At the HSE06 hybrid DFT level, Ag3HfF7 in Cm shows a computed smallest direct gap of 3.350 eV.